formula & symmetry & theory & surface energy [J/m²] \\
\hline
(112) orthorhombic chromium vanadate surface & Cmcm, #63 & r2SCAN+U+rVV10 & 1.21 \\